{"compound": "ordered HfAs0.25P0.75", "space_group": "R-3m", "method": "DFT (r2SCAN)", "DOS(E_F) (with SOC) [per eV per atom]": 0.39}
{"compound": "Y3Co2Pt", "space_group": "P4/mmm", "method": "DFT (r2SCAN)", "formation enthalpy [eV/atom]": -0.51}
{"compound": "Sc3Ni4As4", "space_group": "Immm", "method": "DFT (r2SCAN)", "L*": 74, "CIELAB a* (+ red, − green)": 2, "b* value": 2, "CIELAB chroma C*": 3}
{"compound": "CsGaO2", "space_group": "Cmce", "method": "r2SCAN+SOC", "SOC-induced valence-band spin splitting [meV]": 0.00, "spin-splitting coefficient α_VB [eV Å]": 0.00, "energy separation of the spin-split conduction bands [meV]": 0.00, "coefficient α of the linear-in-k spin splitting in the conduction band [eV Å]": 0.00}
{"compound": "Li4MnPtO6", "space_group": "C2", "method": "r2SCAN+U", "average Bader charge of Li [e]": 0.90, "average Bader charge of Mn [e]": 1.98, "average Bader charge of Pt [e]": 1.53, "average Bader charge of O [e]": -1.19}
{"compound": "ScPtCuZn", "space_group": "F-43m", "method": "DFT (r2SCAN)", "modulus of rigidity (G) [GPa]": 30.6, "E [GPa]": 85.5, "negative ratio of transverse to axial strain": 0.40, "crystal density [g cm⁻³]": 10, "bulk modulus (K) [GPa]": 137, "universal elastic anisotropy index": 2.9}
{"compound": "TlPaCl6", "space_group": "C2/m", "method": "r2SCAN+rVV10", "atomic volume [Å³ per atom]": 30.2}
{"compound": "TiCoNiGe", "space_group": "F-43m", "method": "r2SCAN+SOC", "m_orb(Co) for M ∥ [1 −1 1] [μB]": 0.038, "m_orb(Ni) for M ∥ [1 −1 1] [μB]": 0.010, "m_orb(Co) for M ∥ [110] [μB]": 0.042, "m_orb(Ni) for M ∥ [110] [μB]": 0.009}
{"compound": "SrMgAu2Ge2", "space_group": "P-3m1", "method": "DFT (r2SCAN)", "B_0 [GPa]": 72}
{"compound": "Ni9CuSn2", "space_group": "P4/mmm", "method": "DFT (r2SCAN)", "copper site moment [μB]": 0.04}
{"compound": "Ni7Sn2SiP2", "space_group": "I4/mmm", "method": "DFT (r2SCAN)", "L*": 83, "CIELAB a* (+ red, − green)": -3, "b* value": 4, "CIELAB chroma C*": 5}
{"compound": "CuMnSnS4", "space_group": "Imma", "method": "DFT (r2SCAN)", "remark": "metallic, and in good metals electrons carry most of the heat", "bulk modulus divided by modulus of rigidity": 2.74, "P-wave velocity V_P [km s⁻¹]": 5.17, "transverse elastic wave velocity v_t [km s⁻¹]": 2.56, "average sound speed v_avg [km s⁻¹]": 2.87, "Debye temp. [K]": 319, "lower limit of lattice thermal conductivity [W m-1 K-1]": 0.80}
{"compound": "Sr3Ir2Ge4", "space_group": "C2/m", "method": "DFT (r2SCAN)", "average Bader charge of Sr [e]": 1.42, "average Bader charge of Ir [e]": -1.36, "average Bader charge of Ge [e]": -0.38}
{"compound": "C20H20N4O18Tb2", "space_group": "P-1", "method": "r2SCAN+rVV10", "remark": "4f levels left out", "calculated energy band gap [eV]": 3.21}
{"compound": "Li3Ba2NbN4", "space_group": "C2/c", "method": "DFT (r2SCAN)", "unsigned quadrupole coupling constant (QCC) of Nb [MHz]": 11.0, "max. NQR freq. (Nb) [MHz]": 1.81}
{"compound": "Y4PtTeSe2", "space_group": "P2/m", "method": "r2SCAN+rVV10", "L*": 58, "CIELAB a* (+ red, − green)": -1, "b* value": 2, "CIELAB chroma C*": 2}
{"compound": "Rh5Pt", "space_group": "Amm2", "method": "DFT (r2SCAN)", "ρλ figure of merit along the worst transport axis [×10⁻¹⁶ Ω m²]": 5.81, "transport spin polarisation [%]": -6}
{"compound": "Fe4AlGe", "space_group": "Pmc21", "method": "DFT (r2SCAN)", "11 component of the elastic stiffness tensor in Voigt notation [GPa]": 223, "12 component of the elastic stiffness tensor in Voigt notation [GPa]": 129, "13 component of the elastic stiffness tensor in Voigt notation [GPa]": 97.0, "22 component of the elastic stiffness tensor in Voigt notation [GPa]": 291, "23 component of the elastic stiffness tensor in Voigt notation [GPa]": 45.1, "33 component of the elastic stiffness tensor in Voigt notation [GPa]": 294}
{"compound": "Pd2Cu2Ag3", "space_group": "Cmmm", "method": "DFT (r2SCAN)", "Pd 4d contribution to N(E_F) in states per eV per Pd atom": 0.25, "Cu 3d contribution to N(E_F) in states per eV per Cu atom": 0.14, "Ag 4d contribution to N(E_F) in states per eV per Ag atom": 0.046}
{"compound": "Ca2P2S6", "space_group": "P21/c", "method": "DFT (r2SCAN)", "bulk modulus divided by modulus of rigidity": 1.84, "P-wave velocity V_P [km s⁻¹]": 5.04, "transverse elastic wave velocity v_t [km s⁻¹]": 2.83, "average sound speed v_avg [km s⁻¹]": 3.15, "Debye temp. [K]": 334, "lower limit of lattice thermal conductivity [W m-1 K-1]": 0.75}
{"compound": "FePtAl", "space_group": "Cmcm", "method": "DFT (r2SCAN)", "Fe 3d orbital occupancy per atom": 6.7, "barycentre of the filled part of the Fe 3d band referenced to the Fermi energy [eV]": -2.85, "Pt 5d orbital occupancy per atom": 9.1, "barycentre of the filled part of the Pt 5d band referenced to the Fermi energy [eV]": -4.30, "Al 3p orbital occupancy per atom": 2.4, "barycentre of the filled part of the Al 3p band referenced to the Fermi energy [eV]": -4.62}
{"compound": "RbLaI4", "space_group": "C2/c", "method": "r2SCAN+rVV10", "shortest La–I distance [Å]": 3.09, "shortest Rb–I distance [Å]": 3.60}
{"compound": "Cs5BiH2", "space_group": "Cmcm", "method": "r2SCAN+rVV10", "H 1s orbital occupancy per atom": 1.6, "occupied H 1s band center relative to the valence band maximum [eV]": -2.27}
{"compound": "SrYb2SbBr3", "space_group": "P4/mmm", "method": "r2SCAN+rVV10", "in-plane electron effective mass m*_ab [m0]": 0.26, "effective electron mass in the c direction [m0]": 0.75}